First-principles data

Crystal, Space group, Case, Method, Remark, "Harmonic vibrational frequency (64-site supercell, single k-point) [1/cm]"
zinc-blende InP, "F4̄3m, #216", "P interstitial (Pᵢ), charge 0, Cs symmetry, local vibrational mode: the 3rd highest of 3 found about its light atoms, mostly of atoms other than the defect's P, in a phonon gap", PBEsol at r²SCAN's lattice, "its lab check passed, but had no case like this", 247